Compound, Symmetry, System, Functional, Remark, Result
NdOBr, Cmme, +1.5% uniaxial strain along [100], r²SCAN, doubtful, directional harmonic mean hole mass ⟨1/mh*⟩⁻¹ 4.616 m_e
Sr2AlNbO6 (strontium aluminum niobium oxide), "P4/mmm, #123", -2% biaxial strain in the (100) plane, PW91, doubtful, directional harmonic mean hole mass ⟨1/mh*⟩⁻¹ 1.241 m_e
ordered In0.5Al0.5N, "P3m1, #156", +1.5% uniaxial strain along [0001], r²SCAN, -, directional harmonic mean hole mass ⟨1/mh*⟩⁻¹ 0.487 m_e
ordered Hf0.5Zr0.5S0.75Se1.25, "P3m1, #156", +3% biaxial strain in the (0001) plane, r²SCAN, -, directional harmonic mean hole mass ⟨1/mh*⟩⁻¹ 0.562 m_e
YGaInN3 (yttrium gallium indium nitride), "P3m1, #156", on the lattice of YScInN3, r²SCAN+rVV10, -, directional harmonic mean hole mass ⟨1/mh*⟩⁻¹ 0.668 m_e
LiAuCl2 (lithium gold chloride), "P3m1, #156", -, WC+SOC, -, directional harmonic mean hole mass ⟨1/mh*⟩⁻¹ 3.545 m_e
Br4 F2 Mg3, "I4/mmm, #139", -, GLLB-SC, -, directional harmonic mean hole mass ⟨1/mh*⟩⁻¹ 1.461 m_e
ordered MgSn0.5Ge0.5N2, "Pc, #7", +2% biaxial strain in the (001) plane, mBJ, -, directional harmonic mean hole mass ⟨1/mh*⟩⁻¹ 0.779 m_e
Cd2PbSSe2, I-4m2, -, revPBE+D3(BJ), doubtful, directional harmonic mean hole mass ⟨1/mh*⟩⁻¹ 0.400 m_e
Cs2PtGe2 (cesium platinum germanide), "P-3m1, #164", -, MS2, doubtful, directional harmonic mean hole mass ⟨1/mh*⟩⁻¹ 0.291 m_e
HfGeO4, Pmmm, -, GGA-PBE, -, directional harmonic mean hole mass ⟨1/mh*⟩⁻¹ 2.028 m_e; shear modulus (VRH average) 102.0 GPa; VRH Young's modulus 261.3 GPa; Poisson's ratio (Voigt–Reuss–Hill average) 0.281; longitudinal wave velocity of the polycrystalline aggregate 6.616 km/s
ordered Ga0.875Al0.125N, "Cm, #8", -1.5% uniaxial strain along [010], GGA-PBE, -, directional harmonic mean hole mass ⟨1/mh*⟩⁻¹ 0.466 m_e; E_strained − E_unstrained 2.399 meV atom⁻¹; uniaxial tensile stress (negative in compression) -4.340 GPa
α-Al2O3, -, -, LDA, doubtful, directional harmonic mean hole mass ⟨1/mh*⟩⁻¹ 1.209 m_e
MgZn6O7 (magnesium zinc oxide), "C2/m, #12", +2.4% uniaxial strain along [010], GGA-PBEsol, doubtful, directional harmonic mean hole mass ⟨1/mh*⟩⁻¹ 0.924 m_e
YTaO4 (yttrium tantalum oxide), "C2/m, #12", -, GGA-PBE, doubtful, directional harmonic mean hole mass ⟨1/mh*⟩⁻¹ 9.033 m_e
Al1 As2 Co1 O6, "Pmm2, #25", -, rev-vdW-DF2, doubtful, directional harmonic mean hole mass ⟨1/mh*⟩⁻¹ 1.482 m_e
ScIn2GaN4, Cmmm, +2.4% biaxial strain in the (001) plane, GGA-PBE, doubtful: the gap is so narrow that the bands may be inverted, directional harmonic mean hole mass ⟨1/mh*⟩⁻¹ 0.468 m_e
anti-Ruddlesden-Popper Ca4Sb2O, -, +1.6% biaxial strain in the (001) plane, GGA-PBEsol, -, "directional harmonic mean hole mass ⟨1/mh*⟩⁻¹ 0.293 m_e; E_strained − E_unstrained 4.295 meV atom⁻¹; average in-plane normal stress (+ tensile, − compressive) 1.751 GPa"
ordered In0.5GaAl0.5O3, "Cm, #8", -, PBEsol+D3(BJ), doubtful, directional harmonic mean hole mass ⟨1/mh*⟩⁻¹ 4.090 m_e
Li3 O12 Ta1 Te4, "P1, #1", -, GGA-PBE, -, directional harmonic mean hole mass ⟨1/mh*⟩⁻¹ 2.622 m_e
ordered InSe0.75S0.25, -, "ultrathin sheet, +4% biaxial strain in its plane", LDA, -, directional harmonic mean hole mass ⟨1/mh*⟩⁻¹ 2.066 m_e
LuIn2GaO6 (lutetium indium gallium oxide), "R3, #146", -, LDA, doubtful, directional harmonic mean hole mass ⟨1/mh*⟩⁻¹ 2.352 m_e
AlN (aluminum nitride), "P6_3/mmc, #194", -, LDA (VWN), -, directional harmonic mean hole mass ⟨1/mh*⟩⁻¹ 1.908 m_e
ordered CuIn0.5Ga0.5O2, "P-3m1, #164", -, GGA-PBE, doubtful, directional harmonic mean hole mass ⟨1/mh*⟩⁻¹ 2.410 m_e